Computed values

Task: estimate the r²SCAN result for La3Pd2PtSn3 (space group P-62m).
Answer: ρλ figure of merit along the worst transport axis 93.0 ×10⁻¹⁶ Ω m²

Task: estimate the r²SCAN result for Ca2Ni3PtSn4 (space group P-4m2).
Answer: ρλ figure of merit along the worst transport axis 29.1 ×10⁻¹⁶ Ω m²